First-principles data

compound; space group; theory; remark; B0 [GPa]
V4N; Cmmm; PBEsol; doubtful: it relaxed to a cell whose proportions differ from the given one's by over 8%; 239